| formula | space group | case | functional | bulk modulus B [GPa] |
|---|---|---|---|---|
| triclinic C₁₈H₁₀Se₄ | P1̄, triclinic | - | rVV10 | 15 |
| tetragonal PbCaTe₂ | P4/mmm, tetragonal | on the lattice of CaSnTe2 | hybrid DFT (HSE06) | 48 |